Calculated properties

formula & symmetry & method & remark & formation energy from the elements [eV atom⁻¹] & experiment \\
\hline
LaWN3 & P21/m & MS0 & - & -1.02 & - \\
ordered TaAl$_{0.25}$Ga$_{0.75}$B & Cm, no. 8 & GGA-PBEsol & doubtful: it relaxed to a cell whose proportions differ from the given one's by over 8% & -0.48 & - \\
Hf$_2$InN & R$\bar{3}$m, no. 166 & HSE & - & -1.03 & - \\
ordered Cd$_{0.125}$Mg$_{0.875}$S$_{0.625}$Se$_{0.375}$ & P3m1, no. 156 & PET-OMat-S (machine-learned potential) & - & -1.25 & - \\
ZrNb3C4 & I4/mmm & GGA-PBEsol & - & -0.71 & - \\
Ti4WV3C4 & R3m & GGA-PBEsol & - & -0.52 & - \\
AlSc2In & Pmmm & MS-B86bl & - & -0.46 & - \\
Zr$_2$PdAu$_3$ & P4mm, no. 99 & OFR2 & - & -0.72 & - \\
NbPt$_3$ & P4/mmm, no. 123 & BEEF-vdW & - & -0.43 & - \\
BaZnSi$_3$ & I$\bar{4}$m2, no. 119 & r2SCAN-L & - & -0.15 & - \\
MgLa$_4$Ga & P4/mmm, no. 123 & r²SCAN & - & -0.23 & - \\
CaCO$_3$ & C2/m, no. 12 & HSE & - & -2.30 & CaCO3 (calcite, R-3c): formation enthalpy = -1206.9 kJ/mol (298 K) \\